First-principles data

intermetallic MgZrRuAg (P4mm) by TM => E_form -0.22 eV/atom
KBaSb (P63/mmc) by DFT-LDA => volume per atom 36.0 Å^3/atom
K2NaLiSSe (Pmm2) by GGA-PBEsol (remark: without LO-TO splitting) => maximum zone-center phonon frequency (no LO-TO splitting) 299 cm^-1
LiZn2GaSe4 (lithium zinc gallium selenide) (I-42m) by vdW-DF2 => directionally averaged hole effective mass (harmonic mean) 0.319 m0
Sc2SbO2 (I4/mmm) by MACE-MPA-0 (machine-learned potential) => E_form -2.67 eV/atom
In2Ga3As5 (indium gallium arsenide) (Imm2) by PET-OMat-S (machine-learned potential) => lowest Γ-point phonon frequency excluding acoustic modes (imaginary reported as negative) 45.25 cm^-1, mean phonon thermal conductivity κ_ph at a temperature of 300 K 12.10 W/m·K, average κ_L at room temperature (isotopically pure) 12.16 W/m·K
intermetallic VNb2 (Cmmm) by r²SCAN => D_calc 7.934 g/cm³, mean NN distance 2.701 Å, unit-cell edge length a 4.577 Å, unit cell dimension b 13.47 Å, cell parameter along the c axis 3.214 Å, mean V-site bond distance (CN = 8) 2.765 Å
ZnSiO3 ilmenite, -1.5% uniaxial deformation along [1-100] by MS1 (remark: doubtful: the cell isn't fully relaxed) => calculated minimum direct energy gap 4.443 eV
CsKPb2O3 (C2) by DFT-LDA => volume per atom 22.6 Å^3/atom
Co2In2Ge (cobalt indium germanide) (P-3m1) by PBEsol+DMFT => largest screened d-shell local moment in the paramagnetic phase 0.203 μ_B, maximum instantaneous local moment of a d shell 1.381 μ_B, mass enhancement factor 1.422
intermetallic ScAgZn2 (F-43m) by HISS => elastic constant C44 55.06 GPa, Poisson's ratio ν_H in the Hill approximation 0.339, aggregate compressional wave velocity V_P 4.359 km s⁻¹, polycrystalline transverse sound velocity 2.153 km s⁻¹, elastic-constant Debye temperature T_D 280.3 K
TiPtSi (F-43m), at 2 GPa by SCAN+rVV10 => calculated band gap 1.18 eV
Ta2VMoC4 (R3m) by DFT-LDA => density of states N(E) averaged over approximately E_F ± 0.2 eV 0.420 states/eV per atom
Tl2PdCl3Br (Amm2), +0.8% uniaxial deformation along [001] by DSH+SOC => calculated band gap 3.29 eV
Pt2AgB (platinum silver boride) (R3m) by HSE => calculated band gap 0.00 eV
CdAs2 (I4122), -0.8% uniaxial strain along [001] by DFT-LDA => volume per atom 23.9 Å^3/atom
half-Heusler TiPtGe (F-43m), +0.8% (001) biaxial strain by r²SCAN => volume per atom 17.7 Å^3/atom
intermetallic W2Al (P-3m1) by BEEF-vdW => volume per atom 15.8 Å^3/atom
CaCo2SiSb (I4mm) by BEEF-vdW => volume per atom 17.5 Å^3/atom
MgHgSn2P4 (magnesium mercury tin phosphide) (I-4) by LAK (remark: doubtful: it includes the strain energy of another functional's geometry) => E_form -0.16 eV/atom
Sc2Te (I4/mmm) by GGA-PBEsol (remark: without LO-TO splitting) => maximum zone-center phonon frequency (no LO-TO splitting) 289 cm^-1
intermetallic Y3Ir2CuAl3 (P-62m) by MACE-MPA-0 (machine-learned potential) => Hill shear modulus 41.72 GPa, isotropic Young's modulus in the Voigt–Reuss–Hill (VRH) scheme 109.5 GPa, elastic constant C11 137.9 GPa, elastic constant C12 64.73 GPa, elastic constant C13 83.49 GPa, elastic constant C33 139.8 GPa
ZrTa2C3 (zirconium tantalum carbide) (Immm) by GGA-PBEsol => volume per atom 11.5 Å^3/atom
intermetallic MnIr3 (P4/mmm), +0.75% (110) biaxial strain by DFT-LDA (remark: not the ground state) => density of states N(E) averaged over approximately E_F ± 0.4 eV 1.059 states/eV per atom, maximum site-projected spin moment 1.942 μ_B